DFT results

Formula, System, Functional, Remark, Isotropic Si-29 hyperfine coupling of the atom with the most spin (charge state 0) [MHz]
interstitial H defect in the near-interface region of model 2 of the SiO2/Si(001) stack, "7.0 Å into the Si from interface 2, bonded to 2 Si at charge +1, bonded to 1 Si at charge -1", HSE, one site in one model; this method missed its lab check, -123.8